{"formula": "diindium selenide", "sg": "#12", "case": "(100)-plane biaxial strain: -2.4%", "xc": "DFT (PBEsol)", "density of states within about 0.2 eV of the Fermi energy [states/eV per atom]": 0.244, "strain energy [meV atom⁻¹]": 3.627, "direction-averaged in-plane stress σip (positive for tension) [GPa]": -0.710}